DFT results

ordered Ga0.6Al0.4P in R3m, rhombohedral, with the lattice vectors of Ga3Al2As5 / HSE06 hybrid DFT / calculated band gap 2.1 eV